Simulation summary

Compound  Case  Method  Remark  log10(R_W(110)/R_Si3N4) for uptake at 150 °C  log10(R_W(110)/R_Si3N4) for uptake at 250 °C  log10(R_W(110)/R_Si3N4) for uptake at 350 °C
bare W(110) versus amorphous Si3N4 with 4.3 NH2 and 4.3 NH per nm²  initial uptake of Hf(NO3)4 after the inhibitor bis(dimethylamino)dimethylsilane (100 Pa; a layer with a one-molecule gap in each cell wherever it stays), precursor at 10 Pa  transition-state theory on r2SCAN+rVV10 (no better than guessing on published processes)  this method missed its lab check on sticking probabilities; first steps on ideal surfaces, not a film's selectivity; one patch of a glass that a learned potential made; the slab has a lower form; this approach missed its lab check on selectivity; uptake on Si3N4 may be too high; uptake on W(110) may be too high  0.0  0.7  1.7